Computed values

compound	space group	functional	result
Ca2NiN2	I4/mmm	r2SCAN	Ca c-axis RMS displacement at 298 K 0.077 angstrom; rms displacement of Ca perpendicular to c at 298 K 0.078 angstrom; Ni c-axis RMS displacement at 298 K 0.067 angstrom; rms displacement of Ni perpendicular to c at 298 K 0.083 angstrom; N c-axis RMS displacement at 298 K 0.073 angstrom; rms displacement of N perpendicular to c at 298 K 0.087 angstrom
orthorhombic NdMnO3	-	r²SCAN+U	root mean square displacement (RMSD) of O along the crystallographic a axis at 298 K 0.086 angstrom; rms displacement of O along the b axis at 298 K 0.076 angstrom; O c-axis RMS displacement at 298 K 0.075 angstrom
8H hexagonal BaMnO3	-	r²SCAN+U	Ba c-axis RMS displacement at 298 K 0.111 angstrom; rms displacement of Ba perpendicular to c at 298 K 0.077 angstrom; Mn c-axis RMS displacement at 298 K 0.058 angstrom; rms displacement of Mn perpendicular to c at 298 K 0.062 angstrom; O c-axis RMS displacement at 298 K 0.080 angstrom; rms displacement of O perpendicular to c at 298 K 0.081 angstrom
As4 Br1 K1 O6	P6/mmm, hexagonal	r²SCAN+rVV10	K c-axis RMS displacement at 298 K 0.176 angstrom; rms displacement of K perpendicular to c at 298 K 0.169 angstrom; As c-axis RMS displacement at 298 K 0.127 angstrom; rms displacement of As perpendicular to c at 298 K 0.096 angstrom; O c-axis RMS displacement at 298 K 0.142 angstrom; rms displacement of O perpendicular to c at 298 K 0.123 angstrom
Ca3Al3NbSi2O14	P321	r2SCAN	Si c-axis RMS displacement at 298 K 0.069 angstrom; rms displacement of Si perpendicular to c at 298 K 0.074 angstrom; O c-axis RMS displacement at 298 K 0.086 angstrom; rms displacement of O perpendicular to c at 298 K 0.097 angstrom
Cu2GaBS4	I-4	r2SCAN	Cu c-axis RMS displacement at 298 K 0.108 angstrom; rms displacement of Cu perpendicular to c at 298 K 0.106 angstrom; Ga c-axis RMS displacement at 298 K 0.081 angstrom; rms displacement of Ga perpendicular to c at 298 K 0.084 angstrom; B c-axis RMS displacement at 298 K 0.081 angstrom; rms displacement of B perpendicular to c at 298 K 0.081 angstrom
Au1 O2 Rh1	P63/mmc, hexagonal	r2SCAN	Au c-axis RMS displacement at 298 K 0.062 angstrom; rms displacement of Au perpendicular to c at 298 K 0.085 angstrom; Rh c-axis RMS displacement at 298 K 0.058 angstrom; rms displacement of Rh perpendicular to c at 298 K 0.054 angstrom; O c-axis RMS displacement at 298 K 0.067 angstrom; rms displacement of O perpendicular to c at 298 K 0.070 angstrom
Al1 Cr2 O6 V1	R3, rhombohedral	r²SCAN+U	Al c-axis RMS displacement at 298 K 0.058 angstrom; rms displacement of Al perpendicular to c at 298 K 0.056 angstrom; Cr c-axis RMS displacement at 298 K 0.052 angstrom; rms displacement of Cr perpendicular to c at 298 K 0.051 angstrom; V c-axis RMS displacement at 298 K 0.055 angstrom; rms displacement of V perpendicular to c at 298 K 0.053 angstrom
Al1 C2 Mo2 Ti1	P63/mmc, hexagonal	r2SCAN	Ti c-axis RMS displacement at 298 K 0.057 angstrom; rms displacement of Ti perpendicular to c at 298 K 0.049 angstrom; Mo c-axis RMS displacement at 298 K 0.050 angstrom; rms displacement of Mo perpendicular to c at 298 K 0.053 angstrom; Al c-axis RMS displacement at 298 K 0.060 angstrom; rms displacement of Al perpendicular to c at 298 K 0.085 angstrom
N1 O1 S2 Y3	C2/m, monoclinic	r2SCAN	root mean square displacement (RMSD) of Y along the crystallographic a axis at 298 K 0.072 angstrom; rms displacement of Y along the b axis at 298 K 0.067 angstrom; Y c-axis RMS displacement at 298 K 0.072 angstrom; root mean square displacement (RMSD) of O along the crystallographic a axis at 298 K 0.075 angstrom; rms displacement of O along the b axis at 298 K 0.075 angstrom; O c-axis RMS displacement at 298 K 0.078 angstrom
Cu1 O10 P2 Ti2	P21/c, monoclinic	r2SCAN	root mean square displacement (RMSD) of Cu along the crystallographic a axis at 298 K 0.078 angstrom; rms displacement of Cu along the b axis at 298 K 0.092 angstrom; Cu c-axis RMS displacement at 298 K 0.078 angstrom; root mean square displacement (RMSD) of Ti along the crystallographic a axis at 298 K 0.069 angstrom; rms displacement of Ti along the b axis at 298 K 0.069 angstrom; Ti c-axis RMS displacement at 298 K 0.070 angstrom
K4(CO3)2·3H2O	C2/c, monoclinic	r²SCAN+rVV10	root mean square displacement (RMSD) of C along the crystallographic a axis at 298 K 0.112 angstrom; rms displacement of C along the b axis at 298 K 0.115 angstrom; C c-axis RMS displacement at 298 K 0.112 angstrom; root mean square displacement (RMSD) of O along the crystallographic a axis at 298 K 0.171 angstrom; rms displacement of O along the b axis at 298 K 0.148 angstrom; O c-axis RMS displacement at 298 K 0.170 angstrom